Simulation summary

Calculations on BaCaZn<sub>2</sub>In<sub>2</sub> (P-3m1) with BEEF-vdW yield an electronic DOS in a window of about ±0.2 eV centered on the Fermi energy of 0.475 states/eV per atom.
Calculations on GaAl<sub>2</sub>As<sub>3</sub> (Immm) with r2SCAN meta-GGA yield an electronic DOS in a window of about ±0.2 eV centered on the Fermi energy of 0.448 states/eV per atom.
Calculations on HfZrS<sub>3</sub>Te (P3m1) with BLYP+SOC yield an electronic DOS in a window of about ±0.2 eV centered on the Fermi energy of 0.239 states/eV per atom.
Calculations on MnPd<sub>8</sub> (I4/mmm) with r2SCAN meta-GGA yield an electronic DOS in a window of about ±0.2 eV centered on the Fermi energy of 0.875 states/eV per atom, a spin polarization P close to the Fermi level of -28.38 % and a maximum atom-resolved spin moment of 4.263 Bohr magnetons.
Calculations on rhombohedral bismuth with r2SCAN meta-GGA yield an electronic DOS in a window of about ±0.2 eV centered on the Fermi energy of 0.071 states/eV per atom.
With r2SCAN+SOC, we obtain for MgInCu<sub>3</sub>Ag (R3m) an electronic DOS in a window of about ±0.2 eV centered on the Fermi energy of 0.410 states/eV per atom.
Calculations on In<sub>4</sub>SbAs<sub>3</sub> (Pm-3m) with LAK yield an electronic DOS in a window of about ±0.2 eV centered on the Fermi energy of 0.609 states/eV per atom.
Calculations on Pt<sub>3</sub>Al (P-6m2) (using the Au<sub>3</sub>Al cell parameters) with DFT (PBEsol) yield an electronic DOS in a window of about ±0.2 eV centered on the Fermi energy of 0.587 states/eV per atom, an unscreened plasma energy averaged over polarisation directions of 5.629 eV, an unscreened plasma energy in the basal plane of 5.995 eV, a c-axis Drude plasma frequency of 4.815 eV, a directionally averaged resistivity–mean free path product of 9.467 10⁻¹⁶ Ω m² and a product of resistivity and electron mean free path in the ab plane of 7.816 10⁻¹⁶ Ω m².
Calculations on B<sub>2</sub>NAs (R3m) (using the B<sub>2</sub>NP cell parameters) with r2SCAN meta-GGA yield an electronic DOS in a window of about ±0.2 eV centered on the Fermi energy of 0.057 states/eV per atom.
Calculations on Ca<sub>2</sub>PdPtN<sub>2</sub> (Pmmm) with HSE06 hybrid DFT yield an electronic DOS in a window of about ±0.2 eV centered on the Fermi energy of 0.316 states/eV per atom.
With DFT (PBEsol), we obtain for Ti<sub>3</sub>Nb (Amm2) an electronic DOS in a window of about ±0.2 eV centered on the Fermi energy of 1.690 states/eV per atom, an average Fermi velocity of 2.534 10⁵ m/s, an unscreened plasma energy averaged over polarisation directions of 4.865 eV and a directionally averaged resistivity–mean free path product of 6.393 10⁻¹⁶ Ω m².
With DFT (PBEsol), we obtain for ZnSc<sub>2</sub>InN (P4/mmm) (using the MgSc<sub>2</sub>InN cell parameters) an electronic DOS in a window of about ±0.2 eV centered on the Fermi energy of 0.376 states/eV per atom, an unscreened plasma energy in the basal plane of 3.549 eV, a directionally averaged resistivity–mean free path product of 21.82 10⁻¹⁶ Ω m² and a product of resistivity and electron mean free path in the ab plane of 19.84 10⁻¹⁶ Ω m².
With AM05, we obtain for CaPdAl (P4/nmm) an electronic DOS in a window of about ±0.2 eV centered on the Fermi energy of 0.570 states/eV per atom.
Calculations on CrCo2Al (Fm-3m) with rSCAN yield an electronic DOS in a window of about ±0.2 eV centered on the Fermi energy of 0.652 states/eV per atom, an average Fermi velocity of 1.980 10⁵ m/s, a spin polarization P close to the Fermi level of 90.14 % and a maximum atom-resolved spin moment of 1.659 Bohr magnetons.
Calculations on NiAgAl<sub>4</sub> (P4/mmm) with OFR2 yield an electronic DOS in a window of about ±0.2 eV centered on the Fermi energy of 0.362 states/eV per atom.
Calculations on Co<sub>2</sub>N (dicobalt nitride) (Pnnm) ([010], [100] shear strain component = +5.4%) with DFT (PBEsol) yield an electronic DOS in a window of about ±0.2 eV centered on the Fermi energy of 0.879 states/eV per atom, a total energy per atom referenced to zero strain of 12.99 meV/atom and a shear stress σ<sub>s</sub> of 8.759 GPa.
Calculations on Cd<sub>4</sub>SnSe<sub>5</sub> (I4/mmm) (using the Cd<sub>4</sub>SnS<sub>5</sub> cell parameters) with HSE06 hybrid DFT yield an electronic DOS in a window of about ±0.2 eV centered on the Fermi energy of 0.104 states/eV per atom.
Calculations on TiMo (Imma) with DFT (PBEsol) yield an electronic DOS in a window of about ±0.2 eV centered on the Fermi energy of 1.226 states/eV per atom, an average Fermi velocity of 3.322 10⁵ m/s, an unscreened plasma energy averaged over polarisation directions of 5.437 eV and a directionally averaged resistivity–mean free path product of 6.911 10⁻¹⁶ Ω m².
With HISS+SOC, we obtain for Ba<sub>2</sub>RhPd (R3m) (+2.25% axial strain along [1-100] at fixed cross-section) an electronic DOS in a window of about ±0.2 eV centered on the Fermi energy of 0.552 states/eV per atom, an average Fermi velocity of 3.357 10⁵ m/s, a total energy per atom referenced to zero strain of 3.274 meV/atom and a uniaxial stress σ (positive in tension) of 1.104 GPa.
With DFT (PBEsol), we obtain for L21 ZrPd<sub>2</sub>Al ((001) plane strained biaxially by +3%) an electronic DOS in a window of about ±0.2 eV centered on the Fermi energy of 0.698 states/eV per atom, an average Fermi velocity of 3.655 10⁵ m/s, a total energy per atom referenced to zero strain of 9.818 meV/atom and an average in-plane normal stress (+ tensile, − compressive) of 3.334 GPa.
With r2SCAN meta-GGA, we obtain for ZnMoN<sub>2</sub> (P6<sub>3</sub>mc) ((10-10) plane strained biaxially by +3%) an electronic DOS in a window of about ±0.2 eV centered on the Fermi energy of 0.032 states/eV per atom, a total energy per atom referenced to zero strain of 32.58 meV/atom and an average in-plane normal stress (+ tensile, − compressive) of 15.59 GPa.
Calculations on AuIn2 (C2/c) with WC yield an electronic DOS in a window of about ±0.2 eV centered on the Fermi energy of 0.368 states/eV per atom.
With MN15-L, we obtain for LiSrZnF<sub>6</sub> (P312) (+1.5% biaxial strain parallel to (0001), zero out-of-plane strain) an electronic DOS in a window of about ±0.2 eV centered on the Fermi energy of 1.033 states/eV per atom.
Calculations on WV<sub>5</sub>N<sub>3</sub> (P3m1) with DFT (PBEsol) yield an electronic DOS in a window of about ±0.2 eV centered on the Fermi energy of 0.686 states/eV per atom.
With r2SCAN+SOC, we obtain for Ti<sub>6</sub>Ga<sub>2</sub>C (P-62m) an electronic DOS in a window of about ±0.2 eV centered on the Fermi energy of 0.600 states/eV per atom.
With r2SCAN meta-GGA, we obtain for B2 NiMn (Pm-3m) (uniaxially strained by +1.5% along [111]) an electronic DOS in a window of about ±0.2 eV centered on the Fermi energy of 0.526 states/eV per atom, an average Fermi velocity of 4.200 10⁵ m/s, a spin polarization P close to the Fermi level of -38.93 %, a maximum atom-resolved spin moment of 3.889 Bohr magnetons, a total energy per atom referenced to zero strain of 2.493 meV/atom and a uniaxial stress σ (positive in tension) of 4.325 GPa.
Calculations on LaGe (Pnma) (on the lattice of LaSi) with DFT (PBEsol) yield an electronic DOS in a window of about ±0.2 eV centered on the Fermi energy of 0.828 states/eV per atom.
With r2SCAN+SOC, we obtain for Sc2NbAlC (P4/mmm) (on the lattice of Sc2ZrAlC) an electronic DOS in a window of about ±0.2 eV centered on the Fermi energy of 0.539 states/eV per atom.
Calculations on BaLaCa<sub>2</sub>Pt (P4/mmm) (using the BaSrCa<sub>2</sub>Pt cell parameters) with r2SCAN-L yield an electronic DOS in a window of about ±0.2 eV centered on the Fermi energy of 0.819 states/eV per atom.
Calculations on Pt2B (P63/mmc) (+3.38% shear strain between [0001] and [11-20]) with WC yield an electronic DOS in a window of about ±0.2 eV centered on the Fermi energy of 0.580 states/eV per atom.
Calculations on AuCu<sub>4</sub>In (P3m1) with DFT-LDA (remark: doubtful) yield an electronic DOS in a window of about ±0.2 eV centered on the Fermi energy of 0.284 states/eV per atom.
With DFT-LDA, we obtain for NbMo<sub>2</sub>Se<sub>2</sub>Te<sub>4</sub> (P3m1) an electronic DOS in a window of about ±0.2 eV centered on the Fermi energy of 0.488 states/eV per atom.